* bilayer of SnSSe (Se-Sn-S from the bottom) on HfSe2 in AbC AcB stacking, sites lettered from the bottom, anions in capitals, strained to a common lattice: r2SCAN+rVV10 (remark: not checked against measurements) interlayer spacing d (between the facing atomic planes) 3.151 angstrom, electrostatic potential difference (vacuum above minus vacuum below) -262.8 mV, ω_shear (rigid layers) 14.9 cm^-1, rigid-layer breathing mode frequency 28.1 cm^-1, net electron gain of the top layer from the bottom layer -0.13 ×10¹² cm⁻²